First-principles data

crystal, space group, case, method, remark, result, observed
inverse perovskite potassium auride oxide, -, "F replacing O, 1 in 7", DFT-PBEsol, -, ΔE_sub -2.43 eV, -
NbTi₂N₃, "Immm, #71", "(010) facet, 4.3 Å film", DFT (LDA), -, D(E) averaged from about 0.2 eV below to about 0.2 eV above EF 0.592 states/eV per atom, -
PbSi₂Ge₃, "Imm2, #44", "As replacing Ge (next to 2 Pb and 2 Si), 16.7% As", DFT-PBEsol, -, D(E) averaged from about 0.4 eV below to about 0.4 eV above EF 0.249 states/eV per atom, -
BiRh₄ZrLi₂, "R3̄m, #166", "neutral antisite Li on the Zr sublattice, 32-atom cell, from the pure elements", PET-MAD-S 1.6 (machine-learned potential), -, ΔEf 2.80 eV, -
ordered Hf₀.₇₅Zr₀.₂₅S₂, "C2/m, #12", -, PBE+D3(BJ), -, lattice parameter along the a axis 23.81 Å; length of lattice vector b 3.611 Å; cell parameter along the c axis 6.245 Å; β (conventional cell) 105.2 °, -
Cd₆S₃Te₂Se, "P31m, #157", -, DFT-PBE, -, V/N 29.8 Å³/atom, -
CoIrGeSi, "P2₁, #4", -, DFT-PBEsol, doubtful: it includes the strain energy of another functional's geometry, ΔHf -0.43 eV per atom, -
Al₆Te₃Se₂S, -, freestanding sheet, WC, doubtful, VBM depth below vacuum 5.10 eV, -
MnCdTe₂, "Cmmm, #65", "Bi replacing Te (next to 4 Cd and 2 Mn), 1 in 16", DFT (LDA), doubtful, M_tot per cell 0.058 μB; maximum local spin moment 4.553 μB, -
TiAsCl, "P3m1, #156", under -1% of biaxial strain in the (0001) plane, PBE+D3(BJ), -, lattice parameter along the a axis 3.422 Å; cell parameter along the c axis 5.941 Å, -
HfSiO4, F-43m, "Ag substituting for Si, 1 in 4", DFT-PBEsol, -, calculated width of the largest electronic gap close to EF 2.430 eV; calculated electronic gap between occupied and empty levels 0.000 eV, undoped HfSiO4 (amorphous): band gap = 6.0 eV
NiRuTi₂Si₂, "R3̄m, #166", "neutral interstitial Ni, 24-atom cell", DFT (LDA), -, largest displacement magnitude among host-lattice atoms 2.817 Å, -